crystal; system; functional; remark; Fermi level position above the GaN VBM where the stable charge state changes between 0 and -1 [eV]
N vacancy with 2 H atoms added near the interface between Si₃N₄ and the polar faces of GaN; in the GaN, 1.4 Å away from interface 1 with Si₃N₄, gallium face (0001); HISS; "one site in one model; a metastable level in HSE06; its depth differs with its charge; the same calculation in HSE06 missed its lab check"; 3.75